DFT results

compound & space group & case & method & remark & result \\
\hline
BaCaIrGa & R3m & (11-20) surface, 4.3 Å film & PBEsol & - & density of states within about 0.2 eV of the Fermi level 0.686 states/eV per atom \\
Ca3Mg4Y2 & - & (0001) film, about 10 Å thick (on the ordered crystal's own axes) & r2SCAN & - & density of states within about 0.2 eV of the Fermi level 0.995 states/eV per atom \\
(110) YTi2Co3 surface & P4/mmm, No. 123 & t_film = 4.2 Å & vdW-DF-C09 & - & density of states within about 0.2 eV of the Fermi level 0.997 states/eV per atom \\
NbW8 & - & slab model of the (100) surface, roughly 10 angstroms thick & r2SCAN & - & density of states within about 0.2 eV of the Fermi level 0.656 states/eV per atom \\
(100) Zr2Rh2Ag surface & P4/mbm, No. 127 & t_film = 7.5 Å & r2SCAN & doubtful & density of states within about 0.2 eV of the Fermi level 0.849 states/eV per atom \\
(100) Mg2Pd2In3 surface & C2/m, No. 12 & t_film = 9.1 Å & PBEsol & - & density of states within about 0.2 eV of the Fermi level 0.411 states/eV per atom \\
(101) Zr3Ti2Ag surface & P4/mmm, No. 123 & t_film = 11.9 Å & vdW-DF2 & - & density of states within about 0.2 eV of the Fermi level 1.214 states/eV per atom \\
(110) MoAl surface & Fd-3m, No. 227 & t_film = 4.4 Å & LDA & - & density of states within about 0.2 eV of the Fermi level 1.161 states/eV per atom \\
Mg2Y3Au2AgIn & Amm2, No. 38 & - & optPBE-vdW & - & density of states within about 0.2 eV of the Fermi level 0.728 states/eV per atom \\
SrAu2AgZn2 & P-3m1 & (10-10) surface, 3.9 Å film & HSE06 & doubtful & density of states within about 0.2 eV of the Fermi level 0.219 states/eV per atom \\
Y2Sb & - & slab model of the (001) surface, roughly 8 Å in thickness, outermost Y sites occupied by Lu & LDA+U & - & density of states within about 0.2 eV of the Fermi level 0.821 states/eV per atom \\
Nb2WMo3 & Cmmm & (010) surface, 6.7 Å film & PBEsol & - & density of states within about 0.2 eV of the Fermi level 1.095 states/eV per atom \\
Nb2CoSi2 & C2/m & (010) surface, 3.7 Å film & r²SCAN+rVV10 & - & density of states within about 0.2 eV of the Fermi level 0.809 states/eV per atom \\
(110) V3Ni2 surface & I4/mmm, No. 139 & t_film = 7.0 Å & rMS-RPBEl & - & density of states within about 0.2 eV of the Fermi level 1.426 states/eV per atom \\
(100) V7Pt surface & I4/mmm, No. 139 & t_film = 4.2 Å & PBEsol & - & density of states within about 0.2 eV of the Fermi level 1.636 states/eV per atom \\
(10-10) Pd7Cu4Ga surface & P-3m1, No. 164 & t_film = 3.7 Å & GAM & - & density of states within about 0.2 eV of the Fermi level 0.492 states/eV per atom \\
(101) CaZn4Al2 surface & I4/mmm, No. 139 & t_film = 12.3 Å & PBEsol & doubtful & density of states within about 0.2 eV of the Fermi level 0.453 states/eV per atom \\
YZrSe3 & P2_1/m, No. 11 & - & r²SCAN+SOC & - & density of states within about 0.2 eV of the Fermi level 0.580 states/eV per atom \\
IrTe5 & C2/m, No. 12 & - & r²SCAN+SOC & - & density of states within about 0.2 eV of the Fermi level 0.458 states/eV per atom \\
(001) TiTaSn surface & I4/mmm, No. 139 & t_film = 7.3 Å & TASK & - & density of states within about 0.2 eV of the Fermi level 0.633 states/eV per atom \\
(001) NbZnGa surface & P4/nmm, No. 129 & t_film = 13.6 Å & HSE06 & - & density of states within about 0.2 eV of the Fermi level 0.342 states/eV per atom \\
Ru2IrSi3 & P4/mmm, No. 123 & - & PBEsol & - & density of states within about 0.2 eV of the Fermi level 0.518 states/eV per atom; shear modulus (Hill average) 69.95 GPa; Young's modulus (Hill average) 193.5 GPa; elastic constant C11 323.3 GPa; elastic constant C12 294.2 GPa; elastic constant C13 205.4 GPa \\
(101) NiCu2Al3 surface & P4/mmm, No. 123 & t_film = 11.2 Å & HSE06 & - & density of states within about 0.2 eV of the Fermi level 0.261 states/eV per atom \\
CoPt2Cu & I4/mmm & (100) surface, 7.6 Å film & vdW-DF-C09 & - & density of states within about 0.2 eV of the Fermi level 1.482 states/eV per atom; spin polarisation near the Fermi level -62.71 %; largest spin moment on one atom 2.062 μB \\